First-principles data

compound; case; functional; remark; result
the aqueous oxidation of the Si-Si bond of SiF3-SiH2OH (a cluster model of silicon) by H2O2; 3 further explicit waters, etchant at 1 mol/L, multistep oxidation; ωB97M-V/SMD//B3LYP-D4; "this method missed its lab check; in ωB97M-V/SMD it lies below a neighboring minimum, so is no barrier from that side"; free energy of the hydrogen-transfer transition state TS2 with respect to the isolated reactants at 25 °C 21.2 kJ mol⁻¹
aqueous-phase water attack that cleaves the Si-C bond of a low-k carbon-doped oxide model (the Si(CH3)(OH)2-CH3 cluster); 3 further explicit H2O molecules, in water alone, dissociative path; ωB97M-V/C-PCM//B3LYP-D4; "this method missed its lab check; no saddle was found, so a constrained structure stands in for it"; Gibbs energy of the Si–O bond-forming transition state (TS2) at 25 °C measured from the reactants at infinite separation 115.4 kJ mol⁻¹
aqueous-phase scission of the Si-C linkage by F⁻ in the SiF3-CH3 cluster representing a low-κ organosilicate dielectric; +1 explicit H2O, [etchant] = 1 M, associative route; LC-ωPBE-D3(BJ)/SMD//B3LYP-D4; "this method missed its lab check; with so few waters the separated reactants lie too high, so the etchant seems too reactive"; Gibbs energy of the Si–O bond-forming transition state (TS2) at 25 °C measured from the reactants at infinite separation -2.3 kJ mol⁻¹
aqueous cleavage of the Ge-Ge bond of Ge(OGeH3)3-GeH3 (a cluster model of germanium under its native oxide) by HF2⁻; 3 additional explicit water molecules, 1 M etchant, associative mechanism; ωB97M-V/SMD//B3LYP-D4; "this method missed its lab check; no saddle was found, so a constrained structure stands in for it"; Gibbs free energy ΔG at 25 °C of the second transition state, in which the Ge–Ge bond breaks, referenced to infinitely separated reactants 138.9 kJ mol⁻¹
OH⁻-induced Si-H bond rupture in the SiH(GeH3)2-H cluster of SiGe, with N(CH3)4⁺, in water; associative route in 1 M pre-associated etchant with 3 extra explicit solvent waters; ωB97M-V/SMD//B3LYP-D4; "this method missed its lab check; no saddle was found, so a constrained structure stands in for it"; G(TS2) − G(separated reactants) for the Si–H bond-breaking step at 25 °C 61.4 kJ mol⁻¹